Crystal; System; Functional; Remark; Shortest bond length Mo-Mo [Å]; Longest bond length Mo-Mo [Å]; Shortest bond length Mo-C (to the adsorbate) [Å]; Longest bond length Mo-C (to the adsorbate) [Å]; Bond length Mo-Co (to the adsorbate) [Å]
clean (110) surface of molybdenum; "surface Mo atom (bonded to 10 Mo, and to 3 C and Co of the adsorbate; 0.5 Å above the adsorbate-free surface's top heavy atom) beside intact adsorbed dicobalt hexacarbonyl tert-butylacetylene, adsorbate coverage of 0.65 per nm²"; r2SCAN+rVV10; partly dissociated, with a bond stretched by over 18%; 2.78; 3.44; 2.08; 2.22; 2.65